DFT results

Compound; Symmetry; Case; Method; Remark; Result
aqueous-phase rupture of the Si-H bond of the Si model SiH2(SiH3)-H by OH⁻ accompanied by N(CH3)4⁺; -; associative mechanism, 3 additional explicit waters, preformed etchant complex at 1 mol/L; ωB97M-V/SMD//B3LYP-D4; this method missed its lab check; "ΔG(separated reactants → reactant complex) at 25 °C 27.4 kJ mol⁻¹; G(TS1) − G(separated reactants) for Si–O formation at 25 °C 45.6 kJ mol⁻¹; free energy ΔG of the reaction intermediate referenced to infinitely separated reactants (adduct, 25 °C) 29.7 kJ mol⁻¹; ΔG(TS2, Si–H cleavage + H transfer) vs. separated reactants at 25 °C 64.0 kJ mol⁻¹; product-complex free energy at 25 °C, referenced to the free reactants -59.7 kJ mol⁻¹"
amorphous form of HfOF2; -; ligand transfer F* + SiCl2(CH3)2 → Cl* + SiFCl(CH3)2, which hands Cl to a top Hf atom (originally bonded to 6 F), 1.39 nm² surface cell; ωB97M-V//r2SCAN+rVV10; "not checked against measurements; one site of one small amorphous model"; "ΔE of the deepest bound state found vs. the separated reactants -1.44 eV; reaction energy from the most strongly bound state found to the separated products 1.23 eV"
an O vacancy near the interface of HfO2 on In-terminated InP(001); -; 0.3 Å into the amorphous HfO2 from interface 1, the upper cation-terminated (001) face of InP against HfO2, at a site bonded to 1 Hf + 2 In; HISS; "one site in one model; includes a wider rearrangement of the stack; not converged with the cell's size; a lower structure may be missing; the same calculation in HSE06 missed its lab check"; E(+2/0) − E_V, with E_V of InP 1.54 eV
amorphous SiO2 on monolayer MoS2; -; "S atom (bonded to 3 Mo at 2.36 to 2.37 Å; 0.7 Å from the defect's centre; 1.7 Å into the monolayer MoS2 from the interface) at an S vacancy (charge -1; spin moment 1 μB; 1.5 Å into the monolayer MoS2 from the interface) in a stack"; r2SCAN ΔSCF on HSE06+D3(BJ) geometries; "atoms' shifts narrowly missed their lab check; one small model of the interface; the mean of any spin-split line; includes a wider rearrangement of the stack; atoms move off their sites"; ΔBE S 2p vs. the mean reference line in pristine monolayer MoS2 -0.40 eV
zinc-blende indium phosphide; F-43m; Sn_In-H_i, charge 0, C3v symmetry, local vibrational mode: the 2nd highest of 4, a bend or wag of H across its bond to P, 2-fold degenerate; r2SCAN; -; "harmonic frequency shift on replacing the defect's hydrogen with deuterium -216.9 cm-1; H/D wavenumber ratio in the harmonic approximation on deuteration of the defect 1.390"
amorphous In-Ga-Zn oxide (In:Ga:Zn = 2:1:2); -; In atom (bonded to 5 O at 2.07 to 2.23 Å) (the higher in coupling of 2 such), defect-free, quenched sample 5; LAK on r2SCAN geometries; "such values missed their lab check, which had only other elements; a learned potential made the glass"; nuclear quadrupole interaction constant C_Q(¹¹⁵In) 269 MHz
monoclinic ZrO2; P21/c; Ge on Zr's site next to N on O's site, in its lowest form at each charge; HSE06; not checked against measurements; "relaxation volume (charge state +3, electron reservoir at the VBM) 2.5 Å3; charge-state +3 relaxation volume, Fermi level pinned to the conduction band edge 0.8 Å3; dΔE_f/dε for (001) in-plane biaxial strain (positive in tension), q = +3, ε_F = 0 at the VBM -43 meV/%; slope of defect formation energy vs. tensile strain, uniaxial stress along [100], charge +3, Fermi level at the valence band edge -12 meV/%"
α-alumina; -; La_Al-V_O, net magnetization 1 μB (q = -1), 0 μB (q = -2); HISS; "the spin is unsure; such values missed their lab check"; "optical ionization energy (vertical) for electron detrapping from charge -2 1.96 eV; vertical luminescence energy for valence-band hole capture, initial defect charge -2 7.48 eV"